Calculated properties

| formula | space group | case | theory | remark | result |
|---|---|---|---|---|---|
| Si | - | pair made of substitutional Te and interstitial N, charge +1, Cs symmetry, atom: the defect's N, with 3 Si as neighbours | r²SCAN | - | single-atom (Einstein) wavenumber (stiffest axis, with all other atoms held) 946 cm-1; single-atom (Einstein) wavenumber (middle axis, with all other atoms held) 577 cm-1; single-atom (Einstein) wavenumber (softest axis, with all other atoms held) 248 cm-1 |
| α-PbO2-type TiO2 with 2 Zn for Ti and 2 O vacancies in 8 formula units | - | stress-free, lowest-energy arrangement identified | GGA-PBEsol | the same calculation in r2SCAN+rVV10 missed its lab check; the rutile cell is probably only metastable; the α-PbO2-type cell is probably only metastable; the α-PbO2-type cell is partly reconstructed; these methods wrongly put other TiO2 phases below rutile; the α-PbO2-type cell's phonons weren't tested | energy relative to the rutile phase -122.1 meV per formula unit |
| amorphous InGaZnO_x (In/Ga/Zn molar ratio 2/1/1) | - | O atom (bonded to 1 Ga and 2 Zn; to 1 Ga and 3 Zn without the defect; 3.82 Å from the defect) at interstitial H (charge +1; as a hydroxyl; nearest metals Zn at 2.4 Å, Ga at 2.5 Å, In at 2.6 Å, In at 2.7 Å and In at 2.7 Å) | r²SCAN | such values missed their lab check; a learned potential made the glass | quadrupole coupling C_Q of ¹⁷O 3.81 MHz; field-gradient asymmetry η 0.23 |
| polar o-Hf0.5Zr0.5O2 co-doped on the cation sublattice with Al (12.5%) and W (6.25%) | - | relaxed lattice parameters and positions (zero stress), one Hf13Zr13Al4W2O64 SQS, no configurational averaging | GGA-PBEsol | not checked against measurements; uncertain, as one strain is very soft | Hill bulk modulus 142 GPa; Hill shear modulus 74 GPa |
| the aqueous cleavage of the Si-O bond of Si(OSiH3)2(NH2)-OSiH3 (a cluster model of silicon oxynitride) by F⁻ | - | 3 further explicit waters, etchant at 1 mol/L, associative path | r2SCAN-D4/SMD//B3LYP-D4 | this method missed its lab check | Gibbs energy barrier at 25 °C (largest rise from the reactants or any minimum reached first) 64.3 kJ/mol; log10 of the Eyring rate per bond in s⁻¹ (25 °C, 1 mol/L of etchant) 1.5 |
| beta-Si3N4 | - | Os at the Si position, most stable geometry for each charge state | r²SCAN | the supercell may bias an open shell's anisotropy; not checked against measurements | lowest principal value of the elastic dipole (positive if it expands the crystal) (charge +1, Fermi level at the valence band top) 5.4 eV; middle principal value of the elastic dipole (positive if it expands the crystal) (charge +1, Fermi level at the valence band top) 13.8 eV; highest principal value of the elastic dipole (positive if it expands the crystal) (charge +1, Fermi level at the valence band top) 14.8 eV |
| amorphous InGaZnO_x (In/Ga/Zn molar ratio 1/1/2) | - | O atom (bonded to 1 In and 2 Ga; to 1 In, 1 Ga and 2 Zn without the defect; 1.56 Å from the defect) at interstitial H (charge -1; as a hydroxyl; nearest metals Zn at 2.6 Å, Zn at 2.6 Å, Ga at 2.6 Å, Ga at 2.6 Å and In at 2.9 Å) | r²SCAN | not checked against measurements; a learned potential made the glass; metals trap two of the electrons, and in HSE06 such forms are almost never as stable as charge +1; includes a lasting rearrangement of the glass; without the cell's charged background, about 0.2 eV higher per unit of positive charge; with the core hole its sign may differ | initial-state O 1s binding-energy shift (relative to its element's mean in the defect-free film) 0.20 eV; initial-state O 1s binding-energy shift (relative to the same atom without the defect) -0.60 eV |
| heavily doped Si (Fd-3m) with Bi substituting for 1.85% of the host atoms (9.2×10²⁰ cm⁻³) | - | host at its undoped r2SCAN lattice constants, with an ordered array of neutral impurities | r²SCAN | the same calculation in HSE06 missed its lab check | change from spin-orbit coupling in the optical effective mass (undoped host with as many electrons in rigid bands) 0.0 % |
| hafnon (HfSiO4) | - | Si vacancy, charge -3, spin 1/2, about Cs symmetry, nucleus: Hf with 8 O at 1.97 to 2.42 Å, 2.13 Å from the atom with the most spin | r2SCAN on HSE06 geometries | this charge is never the stable one | net spin on the atom (in its Voronoi cell) -0.007 electrons |
| amorphous InGaZnO4 | - | O atom (bonded to 2 In and 2 Zn; 3.46 Å from the defect) at interstitial H (charge -1; as a hydroxyl; nearest metals Ga at 2.5 Å, In at 2.6 Å, Zn at 2.8 Å, Zn at 2.9 Å and In at 3.1 Å) | LAK on r2SCAN geometries | such values missed their lab check; a learned potential made the glass; it may ionize in a larger cell; metals trap two of the electrons, and in HSE06 such forms are almost never as stable as charge +1 | quadrupole coupling C_Q of ¹⁷O -2.64 MHz |
| cadmium-doped tetragonal Hf0.5Zr0.5O2 (space group P42/nmc) with Cd on 3.12% of its cation sites and compensating vacancies on 1.56% of its O sites | - | relaxed lattice parameters and positions (zero stress), one Zr16Hf15CdO63 SQS, no configurational averaging | r2SCAN+rVV10 | not checked against measurements | shortest edge of the pseudocubic cell 5.073 Å; middle edge of the pseudocubic cell 5.073 Å; longest edge of the pseudocubic cell 5.181 Å |
| CsCl-type ZnAg | - | geometry optimized at the r²SCAN level | LAK + Boltzmann transport with a constant relaxation time | the same calculation in r2SCAN missed its lab check on Hall coefficients for a constant mean free path; the mean Hall coefficient's sign depends on the scattering that is assumed | ordinary weak-field Hall coefficient at 295 K (negative if electron-like) 0.074 ×10⁻¹⁰ m³/C |
| amorphous SiO2 with 4.1 OH per nm² | - | etch step (*O)SiF3 + HCl(g) → *OH + SiClF3(g) (HCl breaking the last Si-O back bond; once the site has reacted with 2 HF), at a site where one Si atom starts bonded to F at 1.56, F at 1.57, F at 1.57, O at 1.60 Å, 1.45 nm² cell | ωB97M-V//r2SCAN+rVV10 with a CCSD(T) cluster correction | r2SCAN+rVV10 missed its lab check on barriers; one patch of a glass that a learned potential made; one site of one small amorphous model; the surface is metastable, as it has a lower form | activation barrier (from the adsorbed state) 1.54 eV; transition-state energy (relative to the separated reactants) 1.18 eV; reverse barrier (from the adsorbed products) 0.94 eV |
| polar orthorhombic (Pca21) HfO2 with Ca on 6.25% of the cation sites and compensating vacancies on 3.12% of the O sites | - | (111) film at 0% biaxial strain, one quasi-random Hf30Ca2O62 cell | r2SCAN+rVV10 | not checked against measurements | lattice constant a 5.238 Å; lattice constant b 5.023 Å; lattice constant c 5.088 Å |
| 4H-SiC | P63mc | Bi at the C position, 4H, hex. C site, net charge +1, 1E+20 defects/cc, 300 K, relaxation-time approx., excl. free-carrier scattering | PBEsol (partly with r2SCAN force constants) + T-matrix and Boltzmann transport | the same calculation in r2SCAN missed its lab check on dopants that give free carriers; the defect's scattering is probably a little low; from a small supercell, whose images affect the defect strongly | phonon frequency (below which 50% of the heat is carried) 5.6 THz; phonon mean free path (below which 50% of the heat is carried) 100 nm |
| pristine W(110) | - | C atom (in C4H12N2Sn; bonded to 3 H and N; one of 4 alike) of reacted Sn(NMe2)4 (split into C4H12N2Sn (on W) and 2 × C2H6N (on W)), areal coverage of 0.88 per square nanometer | r2SCAN on r2SCAN+rVV10 geometries | other products may be lower; the hole is probably overscreened in this small cell; a charge-transfer final state, so the main line may lie higher | Bader charge of C (with the core hole, counting its charge) -0.74 e; adsorbate's gain of Bader electrons with the core hole (which overstates the charge transfer) 0.75 |
| amorphous InZnO_x (In/Zn = 1/1) | - | O atom (neighbours Zn at 1.95 Å (which has 4 O), Zn at 1.97 Å (4 O), In at 2.10 Å (6 O), In at 2.38 Å (6 O); 2.36 Å from the defect) at interstitial H (charge 0; as H on metal; nearest metals Zn at 1.7 Å, Zn at 1.8 Å, In at 3.0 Å, In at 3.1 Å and Zn at 3.2 Å) | LAK on r2SCAN geometries | a learned potential made the glass; the structure isn't a minimum in HSE06; this form is never the stable one in HSE06 | net s spin on the atom (in its PAW sphere) 0.005 electrons; net p spin on the atom (in its PAW sphere) 0.126 electrons |
| gaseous ZnMeF⁻ | - | doublet, anion of: fluoro(methyl)zinc | ωB97X-D3(BJ) | the ion is at best metastable | Zn-C distance 2.035 Å; Zn-F distance 1.888 Å; C-Zn-F angle 122 degrees |
| reaction MoOCl3(g) + Al(CH3)3(g) → Mo(s) + AlCl3(g) + CO(g) + 1/2 H2(g) + 2 CH4(g) | - | - | CCSD(T) with measured sublimation enthalpies | - | reaction enthalpy at 298 K -3.46 eV |
| AlN in the wurtzite structure with 12.5% Mg and 12.5% Zr cation substitution in the form of all-dopant cation columns along the c direction | - | monodomain state, Al36Mg6Zr6N48 cell at its equilibrium lattice parameters | r²SCAN | not checked against measurements | piezoelectric constant e33 1.93 C/m²; piezoelectric constant e31 -0.69 C/m²; piezoelectric constant e15 -0.28 C/m²; piezoelectric constant e31,f of a clamped film -1.44 C/m² |
| amorphous InGaZnO_x (In/Ga/Zn molar ratio 5/1/3) | - | O atom (bonded to 2 In, 1 Ga and 1 Zn; 3.06 Å from the defect) at an O vacancy (charge +2; the missing O was bonded to 3 In and 1 Ga; nearest metals In at 2.3 Å, In at 2.3 Å, Ga at 2.5 Å, In at 2.6 Å and In at 3.4 Å) | r²SCAN | not checked against measurements; a learned potential made the glass; without the cell's charged background, about 0.2 eV higher per unit of positive charge; with the core hole its sign may differ | initial-state O 1s binding-energy shift (relative to its element's mean in the defect-free film) -0.09 eV; initial-state O 1s binding-energy shift (relative to the same atom without the defect) -0.12 eV |
| CH2NCCH/Ru(10-11) adsorption system | - | - | r2SCAN+rVV10//rev-vdW-DF2 | the same calculation in rev-vdW-DF2 missed its lab check on binding energies | harmonic free energy of adsorption at 10 Pa (200 °C) -3.55 eV; harmonic free energy of adsorption at 10 Pa (300 °C) -3.24 eV; harmonic free energy of adsorption at 10 Pa (400 °C) -2.94 eV |
| gaseous Rh(NH2)2 | - | name: diamidorhodium | ωB97X-D3(BJ) | - | zero-point energy 1.407 eV; lowest harmonic wavenumber 122 cm-1; highest harmonic wavenumber 3615 cm-1 |
| acetylacetone (enol) adsorbed on hydroxylated α-Al2O3(0001), with 15.3 bridging OH per nm² | - | molecularly adsorbed at 0.73 per nm² | RPA@PBEsol//r2SCAN+rVV10 | not checked against measurements | adsorption energy (negative if bound) -0.57 eV |